Y2Se3 (Fddd), holes / HSE06+SOC / (PF/τ)_max (300 K): 5.7 ×10¹⁰ W/(m K² s) / (PF/τ)_max (600 K): 14 ×10¹⁰ W/(m K² s) / (PF/τ)_max (900 K): 22 ×10¹⁰ W/(m K² s)
SrTiO3 (R-3c), n-type conduction / r²SCAN+SOC / (PF/τ)_max (300 K): 27 ×10¹⁰ W/(m K² s) / (PF/τ)_max (600 K): 70 ×10¹⁰ W/(m K² s) / (PF/τ)_max (900 K): 110 ×10¹⁰ W/(m K² s)
NH4Be2(BO3)F2 (R3), n-type conduction / r²SCAN+SOC / (PF/τ)_max (300 K): 3.2 ×10¹⁰ W/(m K² s) / (PF/τ)_max (600 K): 8.9 ×10¹⁰ W/(m K² s) / (PF/τ)_max (900 K): 16 ×10¹⁰ W/(m K² s)
NbSbO4 (Pnna), holes / r²SCAN+SOC / (PF/τ)_max (300 K): 12 ×10¹⁰ W/(m K² s) / (PF/τ)_max (600 K): 25 ×10¹⁰ W/(m K² s) / (PF/τ)_max (900 K): 33 ×10¹⁰ W/(m K² s)
Ca2GaGeP (P21/m), electrons / r²SCAN+SOC (remark: The undoped crystal's own electrons and holes change the coefficient by 10 μV/K or more up to 10¹⁹ per cm³ at 300 K, up to 10²⁰ at 600 K and up to 10²⁰ at 900 K, and the second set's often at heavier doping and lower temperature too. Those values, of which some even have their sign reversed, hang on the gap, and on giving electrons and holes the same relaxation time. r2SCAN usually makes a gap too narrow. HSE06 gives these bands a gap of 0.34 eV) / (PF/τ)_max (300 K): 17 ×10¹⁰ W/(m K² s) / (PF/τ)_max (600 K): 35 ×10¹⁰ W/(m K² s) / (PF/τ)_max (900 K): 43 ×10¹⁰ W/(m K² s)
BaAlF5 (P212121), holes / r²SCAN+SOC (remark: The holes are so heavy that they may hop rather than move in bands, which the calculation assumes) / (PF/τ)_max (300 K): 5.8 ×10¹⁰ W/(m K² s) / (PF/τ)_max (600 K): 7.3 ×10¹⁰ W/(m K² s) / (PF/τ)_max (900 K): 7.3 ×10¹⁰ W/(m K² s)
ScInSnF6 (P3m1), electrons / HSE06+SOC / (PF/τ)_max (300 K): 8.2 ×10¹⁰ W/(m K² s) / (PF/τ)_max (600 K): 25 ×10¹⁰ W/(m K² s) / (PF/τ)_max (900 K): 40 ×10¹⁰ W/(m K² s)
CaTaNbO6 (P-31c), n-type conduction / r²SCAN+SOC (remark: The electrons are so heavy that they may hop rather than move in bands, which the calculation assumes) / (PF/τ)_max (300 K): 8.8 ×10¹⁰ W/(m K² s) / (PF/τ)_max (600 K): 11 ×10¹⁰ W/(m K² s) / (PF/τ)_max (900 K): 13 ×10¹⁰ W/(m K² s)
Rb2TeSe4 (C2/m), electrons / r²SCAN+SOC (remark: The undoped crystal's own electrons and holes change the coefficient by 10 μV/K or more up to 10¹⁸ per cm³ at 900 K, and the second set's often at heavier doping and lower temperature too. Those values hang on the gap, and on giving electrons and holes the same relaxation time. r2SCAN usually makes a gap too narrow. HSE06 gives these bands a gap of 1.62 eV) / (S²σ/τ)_max at T = 300 K subject to abs(S) ≥ 100 μV/K: 12 ×10¹⁰ W/(m K² s)
CsAlH4 (Pnma), n-type conduction / HSE06+SOC / (PF/τ)_max (300 K): 21 ×10¹⁰ W/(m K² s) / (PF/τ)_max (600 K): 36 ×10¹⁰ W/(m K² s) / (PF/τ)_max (900 K): 43 ×10¹⁰ W/(m K² s)
Ba2MoO3F4 (Cc), holes / r²SCAN+SOC (remark: The holes are so heavy that they may hop rather than move in bands, which the calculation assumes) / (PF/τ)_max (300 K): 7.1 ×10¹⁰ W/(m K² s) / (PF/τ)_max (600 K): 8.4 ×10¹⁰ W/(m K² s) / (PF/τ)_max (900 K): 8.5 ×10¹⁰ W/(m K² s)
defect chalcopyrite CdGa2Te4, holes / r²SCAN+SOC / (S²σ/τ)_max at T = 300 K subject to abs(S) ≥ 100 μV/K: 6.1 ×10¹⁰ W/(m K² s)